transition-state theory on optB88-vdW//r²SCAN+rVV10 (no better than guessing on published processes) predicts that the initial uptake of (benzene)(1,3-cyclohexadiene)ruthenium with no inhibitor on bare TiN(100) surface relative to an amorphous Si3N4 surface with NH2 and NH densities of 4.3 and 4.3 nm⁻² (precursor at 10 Pa) (remark: r2SCAN+rVV10 missed its lab check on sticking probabilities; first steps on ideal surfaces, not a film's selectivity; one patch of a glass that a learned potential made; the limits are for a further step that takes 1 s or no time; the slab has a lower form; this approach missed its lab check on selectivity; uptake on Si3N4 may be too low; uptake on TiN(100) may be too high) has a lower limit of log10 of the uptake rate on TiN(100) over that on Si3N4 (150 °C) of 11.7, a lower limit of log10 of the uptake rate on TiN(100) over that on Si3N4 (250 °C) of 10.4, a lower limit of log10 of the uptake rate on TiN(100) over that on Si3N4 (350 °C) of 9.5, a upper limit of log10 of the uptake rate on TiN(100) over that on Si3N4 (150 °C) of 17.1, a upper limit of log10 of the uptake rate on TiN(100) over that on Si3N4 (250 °C) of 17.5 and a upper limit of log10 of the uptake rate on TiN(100) over that on Si3N4 (350 °C) of 16.9.